Simulation summary

crystal; space group; case; method; remark; result
gas-phase dissociation IrMe3 → IrMe2 + CH3; -; -; CCSD(T)//ωB97X-D3(BJ); not checked against measurements; BDE at 0 K 2.70 eV
MoO2F* dissociation to MoO2* + F* at the (110) surface of molybdenum; -; -; r2SCAN+rVV10//rev-vdW-DF2; the same calculation in rev-vdW-DF2 missed its lab check; transition-state energy relative to the adsorbed reactant 0.64 eV
[Pb(NH3)5]²⁺(aq); -; roughly square pyramidal, singlet; B3LYP-D4/C-PCM with no outer waters; -; harmonic wavenumber of the highest-frequency mode 3579 cm-1
CCHCHCO adsorbed on Ru(10-11); -; -; RPBE//rev-vdW-DF2; the same calculation in rev-vdW-DF2 missed its lab check; formation energy relative to CH4(g), H2O(g) and H2(g) 4.96 eV
neutral loss of H2O on electron ionization of gaseous SnCl4(OH2) (products: SnCl4⁺ + H2O + 2 e⁻); -; -; r2SCAN-D4//ωB97X-D3(BJ); not checked against measurements; thermodynamic threshold (T = 0 K) 11.31 eV
elementary step Mo(OH)* → MoO* + H* on Si-terminated MoSi2(10-11) (hexagonal phase); -; -; rev-vdW-DF2; this method puts whole depositions too far uphill; Δ_rE for separately adsorbed species -0.40 eV
wurtzite AlN with Yb on 16.7% of the cation sites; -; stress-free, one quasi-random Al40Yb8N48 cell, single domain; r2SCAN+rVV10; this method missed its lab check; "piezo coefficient d33 9.9 pm/V; piezo coefficient d31 -4.1 pm/V; piezo coefficient d15 -3.3 pm/V; effective piezoelectric coefficient d33,f of a clamped film along c 6.43 pm/V"
amorphous InGaZnO4; -; reaction Zn-O + H2O → Zn-OH + H-O of one molecule with one Zn-O bond, at one 1.97 Å bond picked for a low transition state, with the attacked Zn bonded to 4 O, and the leaving O to 2 Zn and 2 In at angles of 84°, 113° and 166° to the bond; transition-state theory on r2SCAN+rVV10; "not checked against measurements; a learned potential made the glass; other bonds change too; the search is unsure in glasses with a metal; the attacked bond doesn't fully break; no tunnelling or back reaction"; "lg r at 400 °C (reaction frequency r per bond in s⁻¹, gas uptake equilibrated at 1 bar) 5.3; lg r at 900 °C (reaction frequency r per bond in s⁻¹, gas uptake equilibrated at 1 bar) 5.0"
Ti(HBr)(NH2)(ads) → Ti(NH2)(ads) + HBr(ads) on mixed-terminated (N/Ti) TiN(100); -; -; rev-vdW-DF2; "freeing the products takes more than this barrier; a reactant or product has no intact minimum"; "r(Ti···Br) of the scissile bond in the transition structure 3.61 Å; modulus of the imaginary harmonic frequency of the transition structure on a rigid slab 34 cm-1; net Bader charge of the adsorbate at the transition state 0.15 e; change in forward activation energy on including zero-point energy 0.05 eV"
α-cristobalite SiO2(101) with 4.9 single silanols per nm²; -; "etch step (*NH)2(*O)SiF + HCl(g) → (*NH)2SiClF + *OH (HCl breaking the Si-O back bond; NH in place of two of the site's O neighbours), 1.63 nm² cell"; transition-state theory on HSE06-D3(BJ)//r2SCAN+rVV10; r2SCAN+rVV10 missed its lab check on barriers; "log10 of the elementary-step rate per free surface site in s⁻¹ from the gas at p = 1 Torr and T = 25 °C -24.7; log10 of the elementary-step rate per free surface site in s⁻¹ from the gas at p = 1 Torr and T = 250 °C -13.2; log10 of the elementary-step rate per free surface site in s⁻¹ from the gas at p = 1 Torr and T = 600 °C -7.0; log10 of the forward rate constant (s⁻¹) at 25 °C, starting from the adsorbed reactant -22.6; log10 of the forward rate constant (s⁻¹) at 250 °C, starting from the adsorbed reactant -7.8; log10 of the forward rate constant (s⁻¹) at 600 °C, starting from the adsorbed reactant 0.0"
gas-phase dissociation GaMe(OMe)2 → Ga(OMe)2 + CH3; -; -; PBE0-D3(BJ)//ωB97X-D3(BJ); not checked against measurements; BDE at 0 K 3.13 eV
β-silicon nitride; P6_3/m; Si-site Zr, μ_tot(q = -1) = 1 μB, μ_tot(q = -2) = 0 μB; HISS + one-dimensional multiphonon theory with HSE06 coupling; such values missed their lab check badly, and real capture can be far faster; direct MPE electron capture cross section at room temperature (initial charge -1) 2.5e-17 cm²
the gas-phase dissociative ionization e⁻ + MoOCl(OMe) → MoOCl + OCH3⁺ (rearranged) + 2 e⁻; -; -; PBE0-D3(BJ)//ωB97X-D3(BJ); not checked against measurements; thermodynamic threshold (T = 0 K) 11.32 eV
tantalum mononitride; P-6m2; free-standing 0.72 nm thick (0001) film, thickness 5 atomic layers, two Ta-terminated surfaces, plus an ordered top-side N adlayer, areal density 6.7 at./nm², T = 300 K, I ∥ [1-100]; PBEsol on rescaled r2SCAN geometries; "not checked against measurements; for the clean film: functionals differ widely on its moments"; ballistic conductance normalised by that of the bare film for the same transport direction 0.823
Cl⁻ + ZrBr2 dissociation channel of isolated ZrClBr2⁻; -; -; ωB97M-V//ωB97X-D3(BJ); "not checked against measurements; a ground state's spin is unsure"; D(0 K) 3.15 eV
gaseous WF4(NH2)⁻; -; triplet, anion of: amidotetrafluorotungsten; ωB97X-D3(BJ); -; "shortest W–F bond length (central atom to ligand) 1.919 Å; longest center-to-ligand W–F distance 2.013 Å; W–N distance 1.936 Å; smallest F–W–F bond angle 90 deg; maximum F-W-F angle 179 deg; smallest fluorine–tungsten–nitrogen angle 89 deg"
the gas-phase dissociative ionization e⁻ + IrF3Cl → IrF2Cl + F⁺ + 2 e⁻; -; -; CCSD(T)//ωB97X-D3(BJ); not checked against measurements; thermodynamic threshold (T = 0 K) 20.73 eV
free pair of neutral aluminum and yttrium atoms; -; ΔE = E_pair − ΣE_atom, lowest electronic state identified; scalar-relativistic ωB97M-V; not checked against measurements; "potential energy of interaction with the atoms 1.1 Å apart 74.12 eV; potential energy of interaction with the atoms 1.2 Å apart 49.82 eV; potential energy of interaction with the atoms 1.3 Å apart 33.29 eV; potential energy of interaction with the atoms 1.4 Å apart 22.31 eV; potential energy of interaction with the atoms 1.5 Å apart 15.06 eV; potential energy of interaction with the atoms 1.6 Å apart 10.25 eV"
reactant complex of the gas-phase reaction Al(CH3CH(CH3)O)(CH3)2 + Si(OCH3)(OSiH3)3 → Al(CH3CH(CH3)O)(CH3O)(CH3) + Si(CH3)(OSiH3)3; -; "singlet; second reactant: a molecular model of a methoxy group; surface modeled: silica"; ωB97X-D3(BJ); -; "scissile Al–C bond distance 1.96 Å; Al-C Mayer bond order (bond broken by the reaction) 1.17; scissile Si–O bond distance 1.68 Å; Si-O Mayer bond order (bond broken by the reaction) 0.97; Al-O bond distance (bond that forms during the reaction) 1.96 Å; Mayer bond order of the Al–O bond formed in the reaction 0.44"
gas-phase reaction AsH2(NEt2) → AsH + HNEt2; -; -; ωB97M(2)//PBE0-D3(BJ); "not checked against measurements; the products need a change of spin"; enthalpy of activation at 298 K (one step) 171.7 kJ mol⁻¹
wurtzite-type AlN with magnesium substituted on 16.7% and tantalum on 8.33% of the cation sites; -; (0001) film, -1% biaxial strain, one Al36Mg8Ta4N48 SQS, single-domain; DFT (PBEsol); not checked against measurements; "elastic constant C11 329 GPa; elastic constant C12 141 GPa; elastic constant C13 112 GPa; elastic constant C33 287 GPa; elastic constant C44 90 GPa"
Si4O5N2 glass; -; one Cl2 molecule, at the bottleneck of one cell, ring of 6 Si, 3 N and 3 O atoms, centered 1.85 Å from the nearest atom of the unperturbed glass, shortest Cl–Si distance 2.66 Å; rev-vdW-DF2 on r2SCAN+rVV10 geometries; "not checked against measurements; a learned potential made the glass; for the intact gas, which may also react with the glass"; "E_a for permeation (highest transition state on the easiest route through the glass vs. the free gas) 2.64 eV; diffusion activation energy E_D (maximum along the most favourable pathway through the glass, measured from the most stable site) 3.08 eV"
free pair of neutral lithium and cesium atoms; -; unrestricted formalism, lowest electronic state obtained; scalar-relativistic MP2; "less sure, as one determinant describes the pair poorly; unlike r2SCAN's"; N↑ − N↓ at 2 Å separation 0.00
gaseous GaH2Me⁻; -; doublet, anion of: dihydrido(methyl)gallium; ωB97X-D3(BJ); -; "energy of zero-point vibrations 1.266 eV; ω_min (harmonic) 145 cm-1; highest vibrational frequency in the harmonic approximation 3104 cm-1"
Mo5Si3; I4/mcm; interstitial Si; PBEsol + dilute-defect thermodynamics; not checked against measurements; effective E_f of the defect in stoichiometric material at low T 4.87 eV
ruthenium aluminide; Pm-3m; Cu on Ru's site at the antiphase boundary on (112), R = 1/2[11-1], after in-plane sliding away from the ideal structure; RPBE on r2SCAN geometries; not checked against measurements; E_seg at the site nearest the fault plane, negative for binding 0.139 eV
monoclinic ZrO2; P21/c; H on O's site, threefold O site, charge +1, no free-carrier scattering, 1e20 defects/cm³; PBEsol (partly with r2SCAN force constants) + T-matrix and Boltzmann transport; "the same calculation in r2SCAN missed its lab check on dopants that give free carriers; the defect's scattering is probably a little low; the host's anharmonic force constants fit less well than usual"; "average phonon-defect relaxation rate 1/τ at 1.5 THz, force-constant change only 0.56 ns⁻¹; average phonon-defect relaxation rate 1/τ at 2 THz, force-constant change only 1.9 ns⁻¹; average phonon-defect relaxation rate 1/τ at 3 THz, force-constant change only 14 ns⁻¹; average phonon-defect relaxation rate 1/τ at 4 THz, force-constant change only 40 ns⁻¹; average phonon-defect relaxation rate 1/τ at 6 THz, force-constant change only 64 ns⁻¹; average phonon-defect relaxation rate 1/τ at 8 THz, force-constant change only 80 ns⁻¹"
Ga dangling bond backed by two As atoms and one O atom near the Al2O3 interface with the cation-terminated (001) face of In0.5Ga0.5As; -; 0.5 Å into the In0.5Ga0.5As from interface 2, the lower cation-terminated (001) face of In0.5Ga0.5As against Al2O3, total charge 0, reaction: Ga• + HCl → Ga-Cl + H; LC-ωPBE + transition-state theory with a kT/h prefactor; "one path at one site in one model; the dangling bond's spin starts on another atom; the released atom ends up bonded, not free; the products have a lower arrangement; not checked against measurements"; "log10 of the ZPE-corrected reverse rate constant in s⁻¹ at 125 °C -5.8; log10 of the ZPE-corrected reverse rate constant in s⁻¹ at 400 °C 2.1"
isolated neutral Cd–Cd atom pair; -; ΔE = E_pair − ΣE_atom, lowest electronic state identified; scalar-relativistic PBE0; not checked against measurements; "potential energy of interaction with the atoms 2.4 Å apart 0.988 eV; potential energy of interaction with the atoms 2.6 Å apart 0.430 eV; potential energy of interaction with the atoms 2.8 Å apart 0.161 eV; potential energy of interaction with the atoms 3 Å apart 0.033 eV"
hydrogen ingress at the (111) face of rhodium; -; initial state: most stable subsurface site down to 2.15 Å, final state: most stable site 2.15–4.3 Å deep, moving atom: the most weakly adsorbed of 8 H per cell (14.2 nm⁻²), others remain adsorbed; RPBE on rescaled rev-vdW-DF2 geometries; not checked against measurements; overall electronic energy barrier (w/o ZPVE) 0.47 eV
silicon (100) surface, 2×1 dimer reconstruction, with one hydrogen atom on each dimer atom; -; reaction Si-H* + Hf(MeCp)2Me(OMe) → Si-Me* + HfH(MeCp)2(OMe) (Hf(MeCp)2Me(OMe) = methoxo(methyl)bis(methylcyclopentadienyl)hafnium), A = 1.18 nm² per cell; r2SCAN+rVV10; -; Si-C distance of the bond formed in the reaction, in the product geometry 1.89 Å
the 180° domain wall on (11-20) in wurtzite GaN; -; the armchair inversion boundary, at -4% biaxial strain across the polar axis; r2SCAN+rVV10; this method missed its lab check; normal expansion at the domain wall, δ_⊥ 5 pm